DFT results

compound, case, theory, remark, "formation energy (against CH4(g), NH3(g) and H2(g)) [eV]", change in adsorption energy from the clean surface (positive if weaker) [eV]
CN on CN-precovered Ru(0001) (precoverage 3.9 nm⁻²), supercell area of 1.02 nm², rev-vdW-DF2, this method missed its lab check on clean surfaces, 2.20, 0.52